First-principles data

[RPBE ΔSCF on r2SCAN+rVV10 geometries] clean (111) surface of copper, surface Cu atom (bonded to 9 Cu, and to Si of the adsorbate; level with the adsorbate-free surface's top heavy atom; Cu-Cu 2.50 to 2.59 Å, Cu-adsorbate Si 2.76 Å) beside reacted SiH3Cl (split into ClH2Si (on Cu) and H (on Cu)), 1.14 nm⁻² coverage (remark: its lab check passed, but had no case like this; other products may be lower): Fermi-referenced Cu 2p3/2 XPS binding energy calibrated to a single measured peak = 932.61 eV, binding energy offset of the copper 2p3/2 photoemission peak from the substrate's own peak = -0.20 eV